Calculated properties

SrCu2O2 [I41/amd], +2% uniaxial strain along [001], other dimensions held / PBEsol / energy relative to the unstrained cell 3.359 meV/atom / uniaxial stress, positive in tension 3.893 GPa
SnAuCu [I4/mmm, no. 139], +1% isotropic strain within the (001) plane / PET-OMAD-S (machine-learned potential) / energy relative to the unstrained cell 1.386 meV/atom / mean in-plane stress, positive in tension 1.195 GPa
Sn$_{2}$GeSe$_{3}$ [P3m1, no. 156], +1.6% biaxial (11-20) strain at constant perpendicular cell length / PBEsol / energy relative to the unstrained cell 4.082 meV/atom / mean in-plane stress, positive in tension 1.568 GPa
ReRh2 [Cmcm], +2% biaxial strain in the (010) plane / SevenNet-0 (machine-learned potential) / energy relative to the unstrained cell 7.370 meV/atom / mean in-plane stress, positive in tension 4.276 GPa
Sr$_{2}$Ca$_{2}$SbBiO [I4mm, no. 107], uniaxially strained by +1% along [001] / MS-PBEl / energy relative to the unstrained cell 0.529 meV/atom / uniaxial stress, positive in tension 0.629 GPa
Ca$_{4}$AsSeSCl [I-4m2, no. 119], uniaxially strained by -0.5% along [100] / LDA / energy relative to the unstrained cell 0.233 meV/atom / uniaxial stress, positive in tension -0.641 GPa
SnIn [P4/mmm, no. 123], uniaxial ε_[100] = +2%, ε$_{⊥}$ = 0 / r2SCAN (remark: doubtful) / energy relative to the unstrained cell 3.018 meV/atom
anatase titanium(IV) oxide, uniaxially strained by +0.5% along [110] / PBEsol / energy relative to the unstrained cell 0.142 meV/atom / uniaxial stress, positive in tension 0.848 GPa
B20 MnSi [P213], +2.25% biaxial strain in the (001) plane / HSE06 (remark: doubtful) / energy relative to the unstrained cell 9.223 meV/atom / mean in-plane stress, positive in tension 4.024 GPa
ordered Ga$_{0.25}$Al$_{0.75}$N [Amm2, no. 38], -1% isotropic strain within the (001) plane / PBEsol / energy relative to the unstrained cell 1.900 meV/atom / mean in-plane stress, positive in tension -2.803 GPa
Li2Nb2Se3S [P3m1], -3% uniaxial strain along [11-20] / PBEsol / energy relative to the unstrained cell 7.922 meV/atom / uniaxial stress, positive in tension -5.095 GPa
HfZrGe2O8 [I-4m2], -3% biaxial strain in the (100) plane / r2SCAN / energy relative to the unstrained cell 35.51 meV/atom / mean in-plane stress, positive in tension -17.07 GPa